Computed values

Ti4O5 (space group I4/m)
functional: r2SCAN+U
maximum local moment m_max: 0.88 μB
net magnetization: 0.00 T
energy change from FM to the most stable non-FM ordering: -221 meV per magnetic atom

Mn7PdN2 (space group P4/mmm)
functional: DFT (r2SCAN)
remark: the magnetic order is undecided
maximum local moment m_max: 4.27 μB
net magnetization: 0.93 T
absolute value of the spin polarization at EF: 40 %
energy change from FM to the most stable non-FM ordering: -146 meV per magnetic atom

Ag2F5 (space group P-1)
functional: DFT (r2SCAN)
maximum local moment m_max: 0.43 μB
net magnetization: 0.00 T

CuAl2-type FeSn2
functional: DFT (r2SCAN)
maximum local moment m_max: 2.50 μB
net magnetization: 0.00 T
absolute value of the spin polarization at EF: 0.00 %
energy change from FM to the most stable non-FM ordering: -63 meV per magnetic atom
measured: ordered moment = 1.6 μB (tetragonal, for Fe, neutron diffraction)

Li3FeO3 (space group Pnma)
functional: r2SCAN+U
maximum local moment m_max: 3.66 μB
net magnetization: 0.00 T
energy change from FM to the most stable non-FM ordering: -151 meV per magnetic atom

CaCr2Se4 (space group P2/m)
functional: DFT (r2SCAN)
remark: the magnetic order is undecided
maximum local moment m_max: 2.97 μB
net magnetization: 0.44 T
energy change from FM to the most stable non-FM ordering: 0.0 meV per magnetic atom

Sc2NbNi9 (space group P4/mmm)
functional: DFT (r2SCAN)
remark: the magnetic order is undecided
maximum local moment m_max: 0.12 μB
net magnetization: 0.02 T
absolute value of the spin polarization at EF: 51 %

MnFeAl4 (space group P4/mmm)
functional: DFT (r2SCAN)
maximum local moment m_max: 2.89 μB
net magnetization: 0.00 T
absolute value of the spin polarization at EF: 0.00 %
energy change from FM to the most stable non-FM ordering: -13.9 meV per magnetic atom

Y4MnGa12 (space group Im-3m)
functional: DFT (r2SCAN)
maximum local moment m_max: 2.95 μB
net magnetization: 0.09 T
absolute value of the spin polarization at EF: 12 %
energy change from FM to the most stable non-FM ordering: 20 meV per magnetic atom

CaVSi2O6 (space group C2/c)
functional: r2SCAN+U
maximum local moment m_max: 2.23 μB
net magnetization: 0.00 T
energy change from FM to the most stable non-FM ordering: -71 meV per magnetic atom

Fe7Ni5 (space group C2/m)
functional: DFT (r2SCAN)
maximum local moment m_max: 2.93 μB
net magnetization: 1.98 T
absolute value of the spin polarization at EF: 58 %
energy change from FM to the most stable non-FM ordering: 60 meV per magnetic atom

pseudobrookite-type CoTi2O5
functional: r2SCAN+U
maximum local moment m_max: 2.54 μB
net magnetization: 0.00 T
energy change from FM to the most stable non-FM ordering: -12.1 meV per magnetic atom